{"compound": "adsorbate-free Ru(0001) against model SiOCH (methylated a-SiO2, 2.8 Si-bound CH3 and 1.4 OH per square nanometre)", "system": "initial uptake of bis(ethylcyclopentadienyl)ruthenium after the inhibitor methoxytrimethylsilane (100 Pa; a full layer wherever it stays), precursor at 10 Pa", "method": "transition-state theory on r2SCAN+rVV10 (no better than guessing on published processes)", "remark": "this method missed its lab check on sticking probabilities; first steps on ideal surfaces, not a film's selectivity; one patch of a glass that a learned potential made; the slab may have a lower form; this approach missed its lab check on selectivity; uptake on Ru(0001) is rough; uptake on SiOCH may be too high", "log10 of the uptake rate ratio of Ru(0001) to SiOCH at 250 °C": 9.1, "log10 of the uptake rate ratio of Ru(0001) to SiOCH at 350 °C": 6.8}